At the DFT-PBEsol level, NbCrB$_7$C [Pm, #6] shows an average distance from the Nb site to its 12 nearest neighbors of 2.279 Å. At the DFT (LDA) level, ordered In$_{0.25}$Ga$_{0.25}$Al$_{0.5}$N [I$\bar{4}$, #82] shows an a-axis length of 4.524 Å, a cell length c of 8.980 Å, a ρ$_{calc}$ of 5.323 g/cm³, an average nearest-neighbour interatomic distance of 1.918 Å, a shortest In–X distance (X in the first shell) of 2.113 Å and a longest In bond length in the first coordination shell of 2.113 Å.